DFT results

The (001) surface plane of TaSi in P213 (t_film = 10.0 Å) was studied in WC, where its DOS within ~0.2 eV of EF equals 0.453 states/eV per atom.